We ran GGA-PBEsol on HfN4Zr3 (space group R-3m) (-2.25% uniaxial deformation along [0001]) and found that its mean transverse strain is 0.698 %.

We ran DFT-LDA on Ni3Ag3Sn2 (space group Pmm2) (remark: doubtful: it includes the strain energy of another functional's geometry) and found that its energy of formation is 0.1 eV per atom.

We ran GGA-PBEsol on GeO6TiZr (space group P3m1) and found that its computed band gap is 1.5 eV.

We ran PBE+U on Ba2F9InMn (space group P21) and found that its lattice constant a is 6.079 Å, its lattice constant b is 7.925 Å, its lattice constant c is 9.196 Å and its β of the conventional cell is 93.30 °.

When GeSe2Sn (space group Pmc21) ((001) in-plane biaxial strain of +0.5%) is calculated with rev-vdW-DF2, the longest distance from Sn to its first shell of neighbours is 2.836 Å and the strain normal to the (001) plane is -0.203 %.

We ran GFN1-xTB (tight binding) on InAl2BP4 (space group P3m1) (+1.5% uniaxial strain along [0001], other dimensions held) and found that its energy relative to the unstrained cell is 2.443 meV/atom and its uniaxial stress, positive in tension is 2.559 GPa.

When LiCrTe2 (space group P-3m1) is calculated with rSCAN, the net moment is 0.7 μB per atom.

We ran GGA-PBEsol on Br6Cs2GeHg (space group P4/mmm) ((001) in-plane biaxial strain of -2%) and found that its volume is 33 Å³ per atom.